Calculated properties

Formula; Space group; Case; Functional; Remark; Specific surface energy [J/m²]
Cu4 Ni3; C2/m, monoclinic; (0 0 1) face, 10.4 Å slab; EAM (force field); -; 1.8
As1 Ca1 Mg2 Sb1; P3m1, trigonal; (11-20) face, 6.7 Å slab; MS-PBEl; doubtful: it includes the strain energy of another functional's geometry; 0.7
Al1 Co1 Cu1; P21/m, monoclinic; (1 0 0) face, 15.4 Å slab; HSE; doubtful: it includes the strain energy of another functional's geometry; 1.8
NaPoSe2; I41/amd; (001) surface, 11.9 Å film; r²SCAN; -; 0.3